Compound & Symmetry & Case & Method & Result \\
\hline
AgOF & C2/m & - & r²SCAN & a 4.808 Å; b-axis lattice constant 4.802 Å; cell parameter along the c axis 7.602 Å; D$_{calc}$ 5.514 g/cm^3; mean distance to the closest neighbouring atom 1.893 Å; β (conventional cell) 101.3 deg \\
AgSn$_2$InTe$_4$ & P2/m & (100) plane strained biaxially by +1.5% & r²SCAN & a 7.405 Å; b-axis lattice constant 4.460 Å; cell parameter along the c axis 7.699 Å; D$_{calc}$ 6.748 g/cm^3; mean distance to the closest neighbouring atom 3.069 Å; minimum first-shell coordination distance d$_{min}$ of In 3.063 Å \\
NbW$_5$Mo & Fmm2 & (001) plane strained biaxially by +0.75% & r²SCAN & a 3.202 Å; b-axis lattice constant 4.532 Å; cell parameter along the c axis 31.36 Å; D$_{calc}$ 16.17 g/cm^3; mean distance to the closest neighbouring atom 2.734 Å; minimum first-shell coordination distance d$_{min}$ of W 2.724 Å \\
PuBr3 & - & sheet & PBEsol & a 3.953 Å; b-axis lattice constant 8.972 Å; mean distance to the closest neighbouring atom 2.901 Å; thickness excluding van der Waals radii 4.403 Å \\
Te2PtS6 & C2/m & -0.75% uniaxial strain along [010] & HSE06+D3 & a 11.97 Å; b-axis lattice constant 3.555 Å; cell parameter along the c axis 11.22 Å; D$_{calc}$ 4.871 g/cm^3; mean distance to the closest neighbouring atom 2.426 Å; minimum first-shell coordination distance d$_{min}$ of Pt 2.350 Å \\
Al$_2$GeO & I$\bar{4}$2d & - & r²SCAN & a 4.882 Å; cell parameter along the c axis 10.52 Å; D$_{calc}$ 3.776 g/cm^3; mean distance to the closest neighbouring atom 2.079 Å \\
Tb$_3$ZrAs$_4$ & Cmmm & - & PBEsol & a 8.014 Å; b-axis lattice constant 11.28 Å; cell parameter along the c axis 3.978 Å; D$_{calc}$ 8.011 g/cm^3; mean distance to the closest neighbouring atom 2.790 Å \\
BaCaMnO4 & I4mm & +0.5% uniaxial strain along [001] & HSE06 & a 3.794 Å; cell parameter along the c axis 12.89 Å; D$_{calc}$ 5.306 g/cm^3; mean distance to the closest neighbouring atom 2.074 Å; minimum first-shell coordination distance d$_{min}$ of Ca 2.441 Å; distance from calcium to the furthest atom in its first coordination sphere 2.904 Å \\